## In₀.₁₂₅Al₀.₃₇₅Ga₀.₅P/In₀.₂₅Al₀.₁₈₇₅Ga₀.₅₆₂₅P heterojunction on GaP(001)
HSE06 + spin-orbit coupling results
electron barrier from the first layer into the second: 0.072 eV
hole barrier from the first layer into the second: -0.140 eV
calculated first layer's gap: 2.083 eV
calculated second layer's gap: 2.016 eV

## P4/nmm CuMnAs (001) on F4̄3m CdS (100)
r2SCAN+rVV10 with HSE06 band edges results
remark: this method failed a lab check: a barrier's change between two metals on one substrate
electron barrier: 0.87 eV
hole barrier: 1.24 eV

## Pnna GeAsSe(001) on Pm-3m Ca3BiN(100)
r2SCAN+rVV10 results
work of separation: 1.15 J/m²
shortest distance across: 1.80 Å
interface dipole: 2.06 eV

## film of AlNi on a-SiO₂
r2SCAN with HSE06 band edges results
remark: a learned potential made the glass; doubtful
hole barrier: 5.121 eV